{"formula": "Nb4N3", "sg": "I4/mmm", "case": "H trapped at a vacancy of N, the lowest of the inequivalent N sites, H next to 6 Nb", "xc": "DFT (r2SCAN)", "H LVM energy (lowest of 3 modes, fixed host) [meV]": 106, "H vibrational energy ħω (middle of three modes, frozen host lattice) [meV]": 106, "highest vibrational mode energy ħω of H (host atoms fixed) [meV]": 145}